Calculated properties

Within DFT-HSE06, MoGeAs [Cm] is found to have a net magnetic moment μ of 0.00 μB per atom.
TiV₂CN₂ [P6₃/mmc] was studied in DFT-r2SCAN, where its net magnetic moment μ equals 0.00 μB per atom.
Li₃Pt₄Al [Im3̄m] was studied in DFT-r2SCAN, where its net magnetic moment μ equals 0.00 μB per atom.
Within r2SCANh, BaLaGaTiO₆ [F4̄3m] is found to have a net magnetic moment μ of 0.00 μB per atom.
Cu₆TiWTe₈ [F4̄3m] was studied in DFT-r2SCAN, where its net magnetic moment μ equals 0.00 μB per atom.
Within DFT-r2SCAN, MnFeNi6 [P4/mmm] is found to have a net magnetic moment μ of 1.32 μB per atom.
Na₆Cd₉TiSn₂O₁₈ [C2] was studied in DFT-r2SCAN, where its net magnetic moment μ equals 0.00 μB per atom.
Within DFT-r2SCAN, LiAgF₄ [C2/c] is found to have a net magnetic moment μ of 0.00 μB per atom.
CuHg₂AlTe₄ [Pmn2₁] was studied in r2SCAN+rVV10, where its net magnetic moment μ equals 0.00 μB per atom.
TlBiO₂ [Cm] was studied in rev-vdW-DF2, where its net magnetic moment μ equals 0.00 μB per atom.
LiAl₄O₅(OH)₃ [R3m] was studied in DFT-r2SCAN, where its net magnetic moment μ equals 0.00 μB per atom.
La3Cu3Bi2Sb2 [I213] was studied in DFT-r2SCAN, where its net magnetic moment μ equals 0.00 μB per atom.
Within DFT-r2SCAN, CaCu₄Zn₂ [Pnma] is found to have a net magnetic moment μ of 0.00 μB per atom.
CoNiP₄ [P2₁2₁2] was studied in DFT-PBEsol, where its net magnetic moment μ equals 0.00 μB per atom.
In₃GeTe₄ [R3̄m] was studied in r2SCAN+rVV10, where its net magnetic moment μ equals 0.00 μB per atom.
Within DFT-r2SCAN, LiTi₂N₃ [C2/m] is found to have a net magnetic moment μ of 0.00 μB per atom.